Task: estimate the r²SCAN result for zinc sulfide (ZnS) in F-43m (in tension along [111], other stresses relaxed).
Answer: shortest Zn–S bond length at peak stress among bonds present in the unstrained crystal 2.35 Å and longest Zn-S distance at maximum stress among pairs that are neighbours in the undeformed lattice 2.62 Å